Crystal, Space group, System, Functional, Net moment [μB per atom]
GdNi2Si3, I4/mmm, -, PBE+U, 1.20
wolframite-type WFeO4, -, -1% axial strain in the [001] direction, DFT (PBEsol), 0.67